Task: estimate the PBEsol result for the (001) surface of LaYGe3 (Cmcm) (4.0 Å film).
Answer: electronic density of states near the Fermi level (within about 0.2 eV) 0.693 states/eV per atom

Task: estimate the HSE06 result for a neutral Ag vacancy in Ca3Pd7Ag2 (C2/m) (36-atom cell).
Answer: electronic density of states near the Fermi level (within about 0.4 eV) 0.286 states/eV per atom

Task: estimate the SOGGA result for Mn substituting for V in VRh (P4/mmm) (1 in 16) (remark: doubtful: it includes the strain energy of another functional's geometry).
Answer: energy of substitution 0.3 eV

Q: What does MGGAC give for the (11-20) surface of MgCuS2 (P3m1) (7.6 Å film)?
A: The E_vac − EF is 6.0 eV.

Q: What does r2SCAN give for a (010) film of AlCu (about 8 Å thick (on the ordered crystal's own axes)) (remark: doubtful)?
A: The electronic density of states near the Fermi level (within about 0.2 eV) is 0.345 states/eV per atom.

Q: What does optPBE-vdW give for substitutional Mo on the Mn site in TiMnRuAl (F4̄3m, cubic) (site fraction 1/8)?
A: The electronic density of states near the Fermi level (within about 0.4 eV) is 0.886 states/eV per atom, the spin polarization around the Fermi energy is -63.99 % and the maximum local spin moment is 2.533 Bohr magnetons.

Q: What does HSE06 give for a (101) film of Ti3RuZn2 (about 9 Å thick ({310} on the underlying cubic axes), with Zr for the outermost Ti)?
A: The magnetization M is 0.2 μB per atom.

Q: What does mBEEF give for the (112̄0) surface of scandium antimonide (ScSb) (P6₃/mmc, hexagonal) (slab thickness = 10.2 Å) (remark: doubtful: it includes the strain energy of another functional's geometry)?
A: The specific surface energy is 1.1 J/m².

Q: What does r2SCAN give for Hf2GaN (R3m)?
A: The electronic density of states near the Fermi level (within about 0.4 eV) is 0.322 states/eV per atom.

Q: What does r2SCAN+rVV10 give for substitutional Pb on the Ga site in YGaAl₂N₄ (Pm, monoclinic) (site fraction 1/4)?
A: The energy of substitution is 3.9 eV.

Task: estimate the HSE06 result for the (001) surface of yttrium(III) selenide (Y₂Se₃) (Fddd, orthorhombic) (slab thickness = 18.1 Å).
Answer: specific surface energy 0.5 J/m²

Q: What does PBEsol give for Mn₂Fe₃Ge₃ (R3̄m, rhombohedral) (remark: doubtful)?
A: The formation enthalpy is -0.2 eV atom⁻¹.

Q: What does PBEsol give for Mn₃Ga₄ (R3̄m, rhombohedral)?
A: The magnetization M is 1.0 μB per atom.

Task: estimate the r2SCAN result for Pd₃Cu (P6₃/mmc, hexagonal).
Answer: lattice parameter a 5.403 Å, c-axis lattice parameter 4.482 Å, density 11.22 g/cm³, ⟨dNN⟩ 2.681 Å and minimum atomic pair distance r_min 2.674 Å

Task: estimate the r2SCAN+SOC result for a neutral Ge vacancy (next to 4 Cu and 4 Ta) in TaCuGe₂ (P4/nmm, tetragonal) (cell size N_atoms = 32).
Answer: electronic density of states near the Fermi level (within about 0.4 eV) 0.264 states/eV per atom

Q: What does r2SCAN give for a neutral C vacancy (site 1 of 4) in Hf₃Ta₄C₇ (C2/m, monoclinic) (cell size N_atoms = 42)?
A: The electronic density of states near the Fermi level (within about 0.4 eV) is 0.220 states/eV per atom.

Task: estimate the PBEsol result for MnAg7AuCu2 (Cm).
Answer: magnetization M 0.4 μB per atom

Q: What does PBEsol give for niobium monoxide (NbO) (Pm3̄m, cubic)?
A: The electronic density of states near the Fermi level (within about 0.2 eV) is 0.370 states/eV per atom.

Task: estimate the PET-OMat-S (machine-learned potential) result for Pt8Ni (I4/mmm).
Answer: formation enthalpy 0.0 eV atom⁻¹

Q: What does PBEsol give for the (010) surface of W₂MoVO₈ (Cmmm, orthorhombic) (slab thickness = 6.8 Å)?
A: The magnetization M is 0.1 μB per atom.

Q: What does HSE06 give for a neutral S vacancy (site 6 of 6) in ordered Mg₀.₃₇₅Cd₀.₆₂₅S₀.₇₅Se₀.₂₅ (Cm, monoclinic) (cell size N_atoms = 32)?
A: The computed widest gap in the density of states around EF is 2.111 eV and the computed energy gap between occupied and unoccupied states is 2.111 eV.

Task: estimate the HSE06 result for the (110) surface of MgZrPtPd (F4̄3m, cubic) (slab thickness = 11.4 Å).
Answer: computed energy gap 0.0 eV

Q: What does HSE06 give for the (101̄0) surface of Ti₃Ir₂In₃ (P6̄2m, hexagonal) (slab thickness = 12.6 Å) (remark: doubtful: it includes the strain energy of another functional's geometry)?
A: The specific surface energy is 2.0 J/m².

Task: estimate the HSE06+D3 result for a 2D sheet of Hf₃PtSe₈ (C2/m, monoclinic) (1-layer-thick film).
Answer: E_vac − E_VBM 5.8 eV

Q: What does LAK give for LiCu₂AgZrSe₄ (P4̄2m, tetragonal) (remark: doubtful: it includes the strain energy of another functional's geometry)?
A: The excess enthalpy over a mechanical mixture of P4̄3m LiAg₃ZrSe₄ and P4̄3m LiCu₃ZrSe₄ is -11.42 meV per atom.

Q: What does r2SCAN+rVV10 give for ordered Rb₀.₅K₁.₅NaAs (P3m1, trigonal)?
A: The CBM effective mass is 0.14 mₑ.

Q: What does HSE06 give for Ba₂LaFeO₆ (Fm3̄m, cubic) (remark: not the ground state)?
A: The computed widest gap in the density of states around EF is 2.217 eV, the computed energy gap between occupied and unoccupied states is 2.217 eV and the maximum local spin moment is 2.826 Bohr magnetons.

Task: estimate the r2SCAN+SOC result for Sr2Zn6In (P-3m1).
Answer: formation enthalpy -0.2 eV atom⁻¹

Q: What does r2SCAN give for Ga substituting for Al in TiCu2Al (Fm-3m) (1 in 8)?
A: The energy of substitution is 0.3 eV.

Task: estimate the HSEsol result for a (101̄0)-cut slab of Mn₃Sn (thickness of about 9 Å, with substitution of the outermost Sn by Pb).
Answer: computed energy gap 0.0 eV

Task: estimate the PET-OMat-S (machine-learned potential) result for ordered Ta₀.₅Nb₂.₅Te₄ (Pm, monoclinic).
Answer: volume 27 Å³ per atom

Q: What does SevenNet-l3i5 (machine-learned potential) give for a neutral Ge vacancy (site 7 of 7) in ordered Ge₃.₅Si₂.₅C (R3m, rhombohedral) (42-atom simulation cell, with respect to the elemental phases)?
A: The energy of formation is 1.5 eV.